Simulation summary

macedonite (lead titanate), arsenic on the titanium site (AsTi); DD-RSH-CAM (remark: this method missed its lab check); ε(-/+) − E$_v$: 2.07 eV; E$_c$ − ε(-/+): 1.81 eV
alpha-alumina (R$\bar{3}$c), osmium on the aluminum site (OsAl), μ$_{tot}$(q = 0) = 1 μB, μ$_{tot}$(q = -1) = 0 μB; r2SCAN (remark: this method missed its lab check); ε(-/0) − E$_v$: 4.21 eV; E$_c$ − ε(-/0): 2.94 eV